{"formula": "S-doped β-Ga2O3 (C2/m, 1.11% of O sites substituted, 6.3×10²⁰ cm⁻³)", "case": "neutral dopant superlattice, 3 Ga nearest neighbors, 1 of them tetrahedrally coordinated, lattice fixed at the undoped r2SCAN value, without SOC", "xc": "TASK on r²SCAN geometries", "remark": "not checked against measurements", "host-band free-carrier density normalised to the dopant density": 0.00}
{"formula": "AlP (F-43m) with C replacing 3.12% of the Al atoms (7.6×10²⁰ cm⁻³)", "case": "periodic charge-neutral doping, pristine r2SCAN lattice constants, SOC not included", "xc": "LAK on r²SCAN geometries", "remark": "not checked against measurements; one dopant per cell can't show mixed charge states", "host-band free-carrier density normalised to the dopant density": 0.00}
{"formula": "La-doped β-Ga2O3 (C2/m, 1.67% of Ga sites substituted, 6.3×10²⁰ cm⁻³)", "case": "periodic supercell, dopant charge state q = 0, site next to 6 O, undoped r2SCAN cell parameters, SOC not included", "xc": "DFT (r2SCAN)", "remark": "not checked against measurements", "host-band free-carrier density normalised to the dopant density": 0.00}
{"formula": "P63mc GaN containing 2.7×10²¹ cm⁻³ of Sn_N substitutional defects (6.25% of N sites)", "case": "periodic charge-neutral doping, pristine r2SCAN lattice constants, SOC not included", "xc": "HSE06 on r²SCAN geometries", "remark": "not checked against measurements; one dopant per cell can't show mixed charge states", "host-band free-carrier density normalised to the dopant density": 0.00}